Computed values

formula & space group & system & functional & remark & result \\
\hline
Ba₃ThTe₇ & Imm2 & - & strained cells' levels (r2SCAN, without spin-orbit coupling) & - & electrons' deformation potential 4.2 eV \\
AgZnGaS₃ & Cc & temperature: 300, bands: hse06, carriers: holes, doping: 19 & r2SCAN's bands fitted to HSE06's (with spin-orbit coupling) & - & band gap of the bands used, in HSE06 with spin-orbit coupling 2.29 eV \\
ordered Mg₀.₅Zn₀.₅Al & Cmcm & - & Meep, on r2SCAN & - & wire-grid extinction ratio at 365 nm 30.7 dB; wire-grid transmittance at 365 nm 82 % \\
CsBe4P3 & P4/mmm & (001) surface & r2SCAN+rVV10 & may be polar & surface energy 1.33 J/m² \\
Cu3TaSe2S2 & Cmm2 & - & MPB, on r2SCAN with the gap of HSE06 & - & least pitch of two waveguides at 1550 nm 1542 nm \\
K₂MgTe₂ & Ibam & - & r2SCAN+rVV10 & - & bulk modulus 19 GPa \\
Co₂FeSi & Fm3̄m & - & r2SCAN, for the best-conducting or the mean polarisation & - & energy of the lowest plasmon for the best-conducting or the mean polarisation 1.31 eV \\
YAgGa & C2/m & - & r2SCAN meta-GGA & - & bulk modulus 83 GPa \\